Calculated properties

We ran LAK on r2SCAN geometries on an In atom (bonded to 6 O at 2.09 to 2.40 Å) in amorphous InGaZnO₄ generated with a cooling rate of 3 K/ps (defect-free, quenched sample 4) (remark: such values missed their lab check, which had only other elements; a learned potential made the glass) and found that its quadrupole coupling C_Q of ¹¹⁵In is -236 MHz.